Calculated properties

Formula; System; Theory; Remark; Minimum Cl(molecule)–Ru(surface) distance [Å]; Shortest distance from the molecule's Hf to an inhibitor's S [Å]; Δz of the precursor's Hf from the undisturbed layer's top heavy atom, positive above it [Å]; Adsorbate net charge from Bader analysis [e]
Ru (0001), bare; "HfCl4 adsorbed on a full inhibitor layer of methanethiol (bound by MeSH → CH3S* + ½ H2; 6.3 per nm²), 1.57 nm² cell"; r2SCAN+rVV10; the inhibitors move aside, over an unknown barrier; 2.53; 2.66; 0.5; -0.20